Calculated properties

[r²SCAN with a full core hole] Ga-Zn-O in the amorphous phase (Ga:Zn at. ratio 5:1), O atom (neighbours Ga at 1.90 Å (which has 4 O), Ga at 1.90 Å (5 O), Ga at 2.12 Å (5 O), Zn at 2.14 Å (4 O); 3.09 Å from the defect) at an O vacancy (charge +2; the missing O was bonded to 3 Ga and 1 Zn; nearest metals Ga at 2.1 Å, Ga at 2.3 Å, Ga at 2.8 Å, Zn at 2.9 Å and Ga at 3.1 Å), convolved with a 1 eV broadening function, energies calibrated on the observed peak of ZnO (remark: not checked against measurements; a learned potential made the glass; includes a lasting rearrangement of the glass): peak cross-section of the O K-edge absorption (1st of 2 peaks) = 1.14 Mb, peak cross-section of the O K-edge absorption (2nd of 2 peaks) = 1.25 Mb
[ωB97M-V//r²SCAN+rVV10] silanol-terminated SiO2(101) in the α-cristobalite structure, αOH = 4.9 OH/nm² (single silanols only), reaction O-VOCl2* + H → O-VOCl* + HCl (ligand's removal by a hydrogen atom; following O-H* + VOCl3 → O-VOCl2* + HCl; the grafted V is bonded to one O of the surface), 1.63 nm² slab cell (remark: not checked against measurements): activation barrier (from the adsorbed state) = 0.12 eV, transition-state energy (relative to the separated reactants) = 0.17 eV, reverse barrier (from the adsorbed products) = 2.71 eV, overall barrier (largest rise from any state to a later one, desorption included) = 0.36 eV
[HSE06] wurtzite GaN [P63mc], Mn on Ga's site next to Sc on Ga's site, charge +2, spin 1, about Cs symmetry, nucleus: Sc with 4 N at 2.04 to 2.14 Å, part of the defect, 3.18 Å from the atom with the most spin (remark: transition-metal guests' couplings missed their lab check): isotropic ⁴⁵Sc hyperfine coupling a = 8.68 MHz, axial ⁴⁵Sc hyperfine coupling b (A∥ = a + 2b) = 0.82 MHz
[HSE06 on r²SCAN geometries] ZnSe (F-43m) with Al on 6.25% of the Zn sites (1.4×10²¹ cm⁻³), periodic array of neutral dopants, at the undoped r2SCAN lattice, no spin-orbit coupling (remark: not checked against measurements): Fermi level above the conduction band edge (undoped host with as many electrons in rigid bands) = 1.405 eV, density of states at the Fermi level (undoped host with as many electrons in rigid bands) = 5.7e+21 per eV per cm³